Crystal & Space group & System & Method & Remark & Result \\
\hline
wurtzite GaN co-doped with Li (8.33% of cation sites) and Nb (8.33% of cation sites) & - & no applied stress, one SQS realization with cell contents Ga$_{40}$Li$_4$Nb$_4$N$_{48}$ & HSE06 on r2SCAN+rVV10 geometries & this method missed its lab check & theoretical E$_g$ (counting any defect levels) 1.8 eV \\
tetragonal SnO$_2$ & P4$_2$/mnm, No. 136 & [001](010) slip, d = 0.92 Å between the atomic planes on either side of the cut & PBEsol on r2SCAN geometries & not checked against measurements & γ$_{usf}$ with in-plane atomic positions held fixed and relaxation along the plane normal 3087 mJ/m² \\
freestanding (001)-oriented Hf$_{0.5}$Zr$_{0.5}$O$_2$ thin film 4 cation layers thick, cut from the ferroelectric orthorhombic Pca2_1 phase & - & polar c axis, alternating Hf and Zr planes, 2 H$_2$O adsorbed on each surface per 26 Å² cell, surfaces labeled by the as-cut polarization & one-shot HSE06 on r2SCAN+rVV10 orbitals and geometries & not checked against measurements; the film left that phase as it relaxed, and what it became depends on the search; sensitive to the arrangement of H; the k-mesh can miss a band edge & ionisation energy of the positively polarised face 5.83 eV; IP (P⁻ surface) 5.82 eV; electron affinity (positive polarization face) 0.64 eV; EA of the negatively polarized surface 0.63 eV; theoretical E$_g$ (counting any surface states) 5.2 eV \\
hydroxylated alpha-Al$_2$O$_3$ (0001) surface with 15.3 bridging OH groups per square nanometre & - & reaction O-H* + SiMe2(NMe2)2 → O-SiMe2(NMe2)* + HNMe2 (first ligand exchange), periodic surface cell, 1.37 nm² & rev-vdW-DF2//r2SCAN+rVV10 & not checked against measurements & E$_{ads}$ of the unreacted molecule (negative = bound) -0.73 eV; energy of reaction between isolated reactants and isolated products -0.84 eV; ΔE$_{rxn}$ from the separated reactants to the adsorbed products, prior to desorption -1.28 eV; desorption energy of the gaseous product 0.44 eV \\
amorphous In-Zn-O with In:Zn = 1:2 & - & Zn atom (bonded to 4 O; 2.58 Å from the defect) at interstitial H (charge +1; as a hydroxyl; nearest metals Zn at 2.4 Å, Zn at 2.6 Å, Zn at 2.6 Å, In at 2.7 Å and In at 2.8 Å) & HSE06 on r2SCAN geometries & such values missed their lab check; a learned potential made the glass & ⁶⁷Zn quadrupole coupling constant (C_Q) 19.1 MHz \\
N-covered Ru(0001) at a coverage of 5.3 N atoms/nm², starting from the clean surface & - & 0.76 nm^2 surface supercell & r2SCAN+rVV10 & - & pre-modification mean Bader charge of surface Ru that becomes bonded to 1 added N -0.06 e; mean Bader charge of surface Ru bonded to 1 added N, after modification 0.26 e; ⟨d(Ru–Ru)⟩ of the intact back bonds before modification for surface Ru bonded to 1 of the added N atoms 2.656 Å; avg. Ru-Ru back bond length, modified surface, intact bonds, surface Ru with 1 added N 2.668 Å \\
germanium-doped ZrO$_2$ in the polar Pca2_1 phase, Ge on 6.25% of cation sites & - & (111) film, -2% biaxial strain, Zr$_{30}$Ge$_2$O$_{64}$ SQS cell, single domain, axis 1 = long axis, axis 3 ∥ P (fluorite reference) & LDA & not checked against measurements & elastic constant C$_{44}$ 80 GPa; elastic constant C$_{55}$ 76 GPa; elastic constant C$_{66}$ 120 GPa \\
gas-phase reaction RuF3 + SiH4 → RuHF2 + SiH3F & - & - & ωB97M-V//PBE0-D3(BJ) & not checked against measurements & molar enthalpy of reaction, Δ_rH_m, at 298 K -159.5 kJ mol⁻¹; ΔG$_r$ at 298 K and 1 bar -162 kJ mol⁻¹; ΔG$_r$ at 500 K and 1 bar -163 kJ mol⁻¹; ΔG$_r$ at 700 K and 1 bar -165 kJ mol⁻¹ \\